Lu2GeSiO7 (space group #8)
functional: DFT-r2SCAN
mean distance from Lu to its 6 nearest neighbours: 2.234 Å

LuAlTa2O8 (space group #71)
functional: DFT-PBEsol
mean distance from Lu to its 6 nearest neighbours: 2.173 Å